Simulation summary

r2SCAN run on O3SnTa (C2), Al(Sn) defect (site 2 of 2), 1 of 6 replaced finished: lattice constant a = 5.319 Å, lattice constant b = 9.137 Å, lattice constant c = 6.884 Å, mean distance from the doped site to its 2 nearest neighbours = 1.948 Å, change in volume per atom = -2.150 %
LDA run on CdNa2S4Sn (I-4), Sr(Na) defect (site 2 of 2), 1 of 8 replaced (remark: doubtful) finished: net spin moment of the cell = 0.002 μB, largest spin moment on one atom = 0.000 μB